Computed values

Formula	Case	Functional	Result
product complex for the gas-phase ligand-exchange reaction SnH₂Cl₂ + AlH₃ → SnH₃Cl + AlH₂Cl	total electron spin 0	ωB97X-D3(BJ)	Al-Cl internuclear distance for the bond formed in going from reactants to products 2.16 angstrom; Mayer bond order of the new Al–Cl bond made by the reaction 0.96
product complex for the gas-phase ligand-exchange reaction SiCl₂(CH₃)₂ + Al(CH₃)₃ → SiCl(CH₃)₃ + Al(CH₃)₂Cl	total electron spin 0	ωB97X-D3(BJ)	Al-Cl internuclear distance for the bond formed in going from reactants to products 2.15 angstrom; Mayer bond order of the new Al–Cl bond made by the reaction 1.00
an intermediate of the gas-phase ligand exchange In(CH3)Cl2 + Al(CH3)3 → In(CH3)2Cl + Al(CH3)2Cl	singlet, with both the old and the new bonds	ωB97X-D3(BJ)	Al-Cl internuclear distance for the bond formed in going from reactants to products 2.29 angstrom; Mayer bond order of the new Al–Cl bond made by the reaction 0.69
the gas-phase ligand exchange Al(CH3)2Cl + TiCl4 → Al(CH3)Cl2 + Ti(CH3)Cl3	-	ωB97X-D3(BJ)	d(Al–Cl) of the new bond in the first product 2.09 angstrom; Mayer bond order (MBO) of the newly formed Al–Cl bond in the first product 1.21; charge on Al in the first product from Hirshfeld population analysis 0.56 e; r(Ti–C) for the bond formed in the second product 2.01 angstrom; Mayer bond order of the new Ti-C bond in the second product 1.20; q_Hirshfeld(Ti) in product 2 0.45 e